Simulation summary

compound, system, method, remark, result
amorphous InGaZnO_x (In/Ga/Zn molar ratio 1/3/6), "Zn atom (bonded to 4 O; 3.91 Å from the defect) at an O vacancy holding two H (charge 0; as two H on metals; the missing O was bonded to 2 Ga and 1 Zn; nearest metals Ga at 1.8 Å, Ga at 1.9 Å, Zn at 2.5 Å, Ga at 2.6 Å and Zn at 3.2 Å)", HSE06 on r²SCAN geometries, such values missed their lab check; a learned potential made the glass, QCC C_Q for Zn-67 -24.4 MHz
amorphous Ga-Zn oxide (Ga:Zn = 1:5), "Zn atom (bonded to 4 O; 3.51 Å from the defect) at interstitial H (charge -1; as a hydroxyl; nearest metals Zn at 2.3 Å, Zn at 2.3 Å, Ga at 2.4 Å, Zn at 2.4 Å and Zn at 2.6 Å)", HSE06 on r²SCAN geometries, "such values missed their lab check; a learned potential made the glass; it may ionize in a larger cell; metals trap two of the electrons, and in HSE06 such forms are almost never as stable as charge +1", QCC C_Q for Zn-67 16.4 MHz
amorphous In-Zn-O with In:Zn = 1:3, "Zn atom (bonded to 4 O; 2.41 Å from the defect) at an O vacancy with one H 3.7 Å away (charge -1; as H on metal; the missing O was bonded to 4 Zn; the metals nearest to the vacant site are Zn at 1.3 Å, Zn at 1.7 Å, Zn at 1.7 Å, Zn at 2.8 Å and In at 3.3 Å)", LAK on r²SCAN geometries, "such values missed their lab check; a learned potential made the glass; it may ionize in a larger cell; metals trap two of the electrons, and in HSE06 such forms are almost never as stable as charge +1; includes a lasting rearrangement of the glass", QCC C_Q for Zn-67 31.7 MHz
amorphous In-Zn oxide (In:Zn = 1:2), "Zn atom (bonded to 4 O; 3.06 Å from the defect) at an O vacancy (charge +2; the missing O was bonded to 2 In and 2 Zn; nearest metals In at 2.4 Å, Zn at 2.5 Å, Zn at 2.7 Å, In at 2.8 Å and Zn at 2.9 Å)", LAK on r²SCAN geometries, such values missed their lab check; a learned potential made the glass; includes a lasting rearrangement of the glass, QCC C_Q for Zn-67 11.3 MHz
amorphous In-Zn oxide (In:Zn = 1:5), "Zn atom (bonded to 4 O; 2.49 Å from the defect) at interstitial H (charge -1; as a hydroxyl; nearest metals Zn at 2.5 Å, Zn at 2.5 Å, Zn at 2.6 Å, Zn at 2.7 Å and In at 2.9 Å)", r²SCAN, "such values missed their lab check; a learned potential made the glass; it may ionize in a larger cell; metals trap two of the electrons, and in HSE06 such forms are almost never as stable as charge +1; includes a lasting rearrangement of the glass", QCC C_Q for Zn-67 -20.6 MHz; asymmetry parameter of the nuclear quadrupole interaction 0.81
amorphous InGaZnO_x (In/Ga/Zn molar ratio 2/1/3), "Zn atom (bonded to 4 O; to 5 O without the defect; 2.85 Å from the defect) at an O vacancy holding two H (charge 0; as two H on metals; the missing O was bonded to 2 In and 2 Zn; nearest metals In at 2.2 Å, In at 2.2 Å, Zn at 2.4 Å, Zn at 3.1 Å and Zn at 3.1 Å)", r²SCAN, such values missed their lab check; a learned potential made the glass, QCC C_Q for Zn-67 -17.0 MHz; asymmetry parameter of the nuclear quadrupole interaction 0.67
amorphous Ga-Zn-O with Ga:Zn = 1:2, "Zn atom (bonded to 4 O; 3.60 Å from the defect) at interstitial H (charge +1; as a hydroxyl; nearest metals Zn at 2.5 Å, Ga at 2.5 Å, Zn at 2.6 Å, Zn at 2.9 Å and Zn at 3.1 Å)", LAK on r²SCAN geometries, such values missed their lab check; a learned potential made the glass, QCC C_Q for Zn-67 17.9 MHz
amorphous InGaZnO_x (In/Ga/Zn molar ratio 10/1/1), "Zn atom (bonded to 3 O; to 4 O without the defect; 2.74 Å from the defect) at an O vacancy holding one H (charge +1; as H on metal; the missing O was bonded to 3 In and 1 Zn; nearest metals In at 2.2 Å, In at 2.3 Å, Zn at 2.7 Å, In at 2.7 Å and Zn at 3.6 Å)", LAK on r²SCAN geometries, such values missed their lab check; a learned potential made the glass, QCC C_Q for Zn-67 49.3 MHz
a-InGaZnO4 (cooling rate 3 K/ps), "Zn atom (bonded to 5 O; 2.44 Å from the defect) at interstitial H (charge -1; as a hydroxyl; nearest metals Ga at 2.4 Å, Zn at 2.4 Å, In at 2.5 Å, In at 2.8 Å and Ga at 3.3 Å)", r²SCAN, "such values missed their lab check; a learned potential made the glass; it may ionize in a larger cell; metals trap two of the electrons, and in HSE06 such forms are almost never as stable as charge +1; includes a lasting rearrangement of the glass", QCC C_Q for Zn-67 -18.9 MHz; asymmetry parameter of the nuclear quadrupole interaction 0.78
amorphous In-Ga-Zn oxide (In:Ga:Zn = 1:2:1), "Zn atom (bonded to 4 O; 3.90 Å from the defect) at interstitial H (charge -1; as a hydroxyl; nearest metals In at 2.5 Å, Zn at 2.6 Å, In at 2.7 Å, In at 2.7 Å and Zn at 2.8 Å)", LAK on r²SCAN geometries, "such values missed their lab check; a learned potential made the glass; it may ionize in a larger cell; metals trap two of the electrons, and in HSE06 such forms are almost never as stable as charge +1; includes a lasting rearrangement of the glass", QCC C_Q for Zn-67 21.1 MHz
amorphous In-Zn oxide (In:Zn = 2:1), "Zn atom (bonded to 4 O; to 5 O without the defect; 2.41 Å from the defect) at an O vacancy holding one H (charge +1; as H on metal; the missing O was bonded to 1 In and 2 Zn; nearest metals Zn at 1.9 Å, In at 1.9 Å, Zn at 2.4 Å, In at 3.4 Å and In at 3.5 Å)", LAK on r²SCAN geometries, "such values missed their lab check; a learned potential made the glass; the sign means little, as η is near 1", QCC C_Q for Zn-67 25.4 MHz
amorphous Ga-Zn-O with Ga:Zn = 2:1, "Zn atom (bonded to 4 O and 1 H; to 4 O without the defect; 1.98 Å from the defect) at an O vacancy with one H 3.5 Å away (charge -1; as H on metal; the missing O was bonded to 2 Ga and 1 Zn; the metals nearest to the vacant site are Ga at 1.3 Å, Ga at 1.8 Å, Zn at 2.1 Å, Ga at 3.2 Å and Ga at 3.5 Å)", LAK on r²SCAN geometries, "such values missed their lab check; a learned potential made the glass; metals trap two of the electrons; the sign means little, as η is near 1", QCC C_Q for Zn-67 16.5 MHz
amorphous In-Ga-Zn oxide (In:Ga:Zn = 5:1:6), "Zn atom (bonded to 4 O; 3.75 Å from the defect) at an O vacancy with one H 2.7 Å away (charge -1; as H on metal; the missing O was bonded to 1 In, 1 Ga and 1 Zn; the metals nearest to the vacant site are Ga at 1.6 Å, Zn at 1.7 Å, In at 2.3 Å, Zn at 3.2 Å and Zn at 3.7 Å)", r²SCAN, "such values missed their lab check; a learned potential made the glass; it may ionize in a larger cell; metals trap two of the electrons, and in HSE06 such forms are almost never as stable as charge +1", QCC C_Q for Zn-67 15.7 MHz; asymmetry parameter of the nuclear quadrupole interaction 0.29
amorphous In-Ga-Zn oxide (In:Ga:Zn = 3:1:1), "Zn atom (bonded to 4 O at 1.89 to 2.05 Å), defect-free, quenched sample 5", r²SCAN with semicore states, such values missed their lab check; a learned potential made the glass, QCC C_Q for Zn-67 23.2 MHz
amorphous InGaZnO_x (In/Ga/Zn molar ratio 4/1/1), "Zn atom (bonded to 4 O; 3.59 Å from the defect) at an O vacancy holding one H (charge -1; as H on metal; the missing O was bonded to 2 In, 1 Ga and 1 Zn; nearest metals Zn at 2.0 Å, In at 2.2 Å, In at 2.3 Å, Ga at 2.5 Å and Ga at 3.3 Å)", r²SCAN, "such values missed their lab check; a learned potential made the glass; it may ionize in a larger cell; metals trap two of the electrons, and in HSE06 such forms are almost never as stable as charge +1; the sign means little, as η is near 1", QCC C_Q for Zn-67 -23.1 MHz; asymmetry parameter of the nuclear quadrupole interaction 0.98
amorphous InGaZnO_x (In/Ga/Zn molar ratio 2/3/1), "Zn atom (bonded to 4 O; 2.68 Å from the defect) at interstitial H (charge -1; as H on metal; nearest metals In at 1.7 Å, Zn at 2.7 Å, Zn at 2.9 Å, Ga at 3.3 Å and Ga at 3.8 Å)", r²SCAN, such values missed their lab check; a learned potential made the glass; usually not the lowest form at this charge; includes a lasting rearrangement of the glass, QCC C_Q for Zn-67 -16.8 MHz; asymmetry parameter of the nuclear quadrupole interaction 0.25